formula	system	method	remark	result
short-circuited TiN(111)/Hf₀.₅Zr₀.₅O₂(001)/TiN(111) capacitor with a polar Pca2_1 film and Ti-terminated electrodes	8 cation planes thick, ordered alloy, rock-salt TiN strained to fit the film, abrupt single-domain model, polarization counted from cubic fluorite, polarized from bottom to top, with one O vacancy between cation planes 5 and 6 from the bottom, on a site that is fourfold in the bulk, one per 79 Å², neutral cell	PBEsol on r2SCAN+rVV10 geometries	not checked against measurements; the film became distorted at an interface	E_f(vacancy) (vs. O₂ at 0 K, uncorrected) 6.01 eV
shorted metal-ferroelectric-metal structure of Pca2_1 Hf₀.₅Zr₀.₅O₂(111) with Ru(0001) as top and bottom electrodes	6 cation planes thick, ordered alloy, hcp Ru strained to fit the film, abrupt single-domain model, polarization counted from cubic fluorite, polarized from bottom to top, with one O vacancy just above cation plane 4 from the bottom (by its place in the cubic fluorite), on a site that is threefold in the bulk, one per 45 Å², neutral cell	spin-polarized r2SCAN+rVV10 on geometries relaxed without spin	not checked against measurements; an energy is sensitive to spin	E_f(vacancy) (vs. O₂ at 0 K, uncorrected) 6.34 eV
a shorted capacitor of polar (Pca21) Hf0.5Zr0.5O2 (111) between Pt(111) electrodes	6 cation planes thick, ordered alloy, fcc Pt strained to fit the film, abrupt single-domain model, polarization counted from cubic fluorite, polarized from bottom to top, with one O vacancy just above cation plane 1 from the bottom (by its place in the cubic fluorite), on a site that is fourfold in the bulk, one per 45 Å², neutral cell	RPBE on r2SCAN+rVV10 geometries	not checked against measurements; an electrode reconstructed	E_f(vacancy) (vs. O₂ at 0 K, uncorrected) 2.70 eV
a shorted capacitor of polar (Pca21) Hf0.5Zr0.5O2 (001) between Mo(110) electrodes	8 cation planes thick, ordered alloy, bcc Mo strained to fit the film, abrupt single-domain model, polarization counted from cubic fluorite, polarized from bottom to top, with one O vacancy between cation planes 4 and 5 from the bottom, on a site that is fourfold in the bulk, one per 79 Å², neutral cell	LDA on r2SCAN+rVV10 geometries	not checked against measurements	E_f(vacancy) (vs. O₂ at 0 K, uncorrected) 6.53 eV
short-circuited IrAl(110)/Hf₀.₅Zr₀.₅O₂(001)/IrAl(110) capacitor with a ferroelectric Pca2_1 film	8 cation planes thick, ordered alloy, CsCl-type IrAl strained to fit the film, abrupt single-domain model, polarization counted from cubic fluorite, polarized from bottom to top, with one O vacancy in the outermost layer at the bottom interface, one per 79 Å², neutral cell	PBEsol with a finer k-mesh on r2SCAN+rVV10 geometries	not checked against measurements	E_f(vacancy) (vs. O₂ at 0 K, uncorrected) 3.11 eV
short-circuited NiSi₂(111)/Al₀.₆₇Sc₀.₃₃N(0001)/NiSi₂(111) capacitor with a wurtzite film and Si-terminated electrodes	8 cation planes thick, ordered alloy with zigzag chains of the rarer cation, fluorite-type NiSi2 strained to fit the film, abrupt single-domain model, polarized from bottom to top, with one N vacancy in the outermost layer at the bottom interface, one per 83 Å², neutral cell	r2SCAN+rVV10	not checked against measurements	E_f(vacancy) (vs. N₂ at 0 K, uncorrected) 2.78 eV; Bader electron transfer ΔN (defect → bottom-electrode atoms) 0.83; number of electrons accepted from the defect by the atoms of the top electrode itself, from Bader charge analysis 0.01
short-circuited IrO₂(100)/Hf₀.₅Zr₀.₅O₂(001)/IrO₂(100) capacitor with a polar Pca2_1 film and O-terminated electrodes	8 cation planes thick, ordered alloy, rutile IrO2 strained to fit the film, abrupt single-domain model, polarization counted from cubic fluorite, polarized from bottom to top, with one O vacancy in the outermost layer at the top interface, one per 79 Å², neutral cell	r2SCAN+rVV10	not checked against measurements; the film became distorted at an interface	E_f(vacancy) (vs. O₂ at 0 K, uncorrected) 3.17 eV; Bader electron transfer ΔN (defect → bottom-electrode atoms) 0.04; number of electrons accepted from the defect by the atoms of the top electrode itself, from Bader charge analysis 0.87
short-circuited RuAl(110)/Hf₀.₅Zr₀.₅O₂(001)/RuAl(110) capacitor with a ferroelectric Pca2_1 film	8 cation planes thick, ordered alloy, CsCl-type RuAl strained to fit the film, abrupt single-domain model, polarization counted from cubic fluorite, polarized from bottom to top, with one O vacancy in the outermost layer at the top interface, one per 79 Å², neutral cell	RPBE on r2SCAN+rVV10 geometries	not checked against measurements	E_f(vacancy) (vs. O₂ at 0 K, uncorrected) 3.17 eV
short-circuited TaN(111)/Hf₀.₅Zr₀.₅O₂(001)/TaN(111) capacitor with a polar Pca2_1 film and Ta-terminated electrodes	8 cation planes thick, ordered alloy, rock-salt TaN strained to fit the film, abrupt single-domain model, polarization counted from cubic fluorite, polarized from bottom to top, with one O vacancy in the outermost layer at the top interface, one per 79 Å², neutral cell	r2SCAN+rVV10	not checked against measurements; an electrode reconstructed	E_f(vacancy) (vs. O₂ at 0 K, uncorrected) 4.63 eV; Bader electron transfer ΔN (defect → bottom-electrode atoms) 0.00; number of electrons accepted from the defect by the atoms of the top electrode itself, from Bader charge analysis 0.89
shorted metal-ferroelectric-metal structure of Pca2_1 HfO₂(111) with Ru(0001) as top and bottom electrodes	6 cation planes thick, hcp Ru strained to fit the film, abrupt single-domain model, polarization counted from cubic fluorite, polarized from bottom to top, with one O vacancy in the outermost layer at the top interface, one per 45 Å², neutral cell	PBEsol with a finer k-mesh on r2SCAN+rVV10 geometries	not checked against measurements	E_f(vacancy) (vs. O₂ at 0 K, uncorrected) 3.82 eV
ferroelectric orthorhombic (Pca2_1) Hf₀.₅Zr₀.₅O₂(001) sandwiched between short-circuited Co-terminated CoSi₂(001) electrodes	8 cation planes thick, ordered alloy, fluorite-type CoSi2 strained to fit the film, abrupt single-domain model, polarization counted from cubic fluorite, polarized from bottom to top, with one O vacancy in the outermost layer at the bottom interface, one per 53 Å², neutral cell	RPBE on r2SCAN+rVV10 geometries	not checked against measurements; the electrode is strained by up to 5.1%	E_f(vacancy) (vs. O₂ at 0 K, uncorrected) 3.84 eV
a shorted capacitor of polar (Pca21) Hf0.5Zr0.5O2 (001) between O-ended RuO2(100) electrodes	8 cation planes thick, ordered alloy, rutile RuO2 strained to fit the film, abrupt single-domain model, polarization counted from cubic fluorite, polarized from bottom to top, with one O vacancy in the outermost layer at the bottom interface, one per 79 Å², neutral cell	PBEsol with a finer k-mesh on r2SCAN+rVV10 geometries	not checked against measurements; an energy is sensitive to spin; the film became distorted at an interface	E_f(vacancy) (vs. O₂ at 0 K, uncorrected) 1.88 eV
short-circuited RhAl(110)/Hf₀.₅Zr₀.₅O₂(001)/RhAl(110) capacitor with a ferroelectric Pca2_1 film	8 cation planes thick, ordered alloy, CsCl-type RhAl strained to fit the film, abrupt single-domain model, polarization counted from cubic fluorite, polarized from bottom to top, with one O vacancy in the outermost layer at the bottom interface, one per 79 Å², neutral cell	PBEsol with a finer k-mesh on r2SCAN+rVV10 geometries	not checked against measurements	E_f(vacancy) (vs. O₂ at 0 K, uncorrected) 3.20 eV
shorted metal-ferroelectric-metal structure of Pca2_1 Hf₀.₅Zr₀.₅O₂(001) with Rh(110) as top and bottom electrodes	8 cation planes thick, ordered alloy, fcc Rh strained to fit the film, abrupt single-domain model, polarization counted from cubic fluorite, polarized from bottom to top, with one O vacancy in the outermost layer at the top interface, one per 79 Å², neutral cell	PBEsol with a finer k-mesh on r2SCAN+rVV10 geometries	not checked against measurements	E_f(vacancy) (vs. O₂ at 0 K, uncorrected) 3.67 eV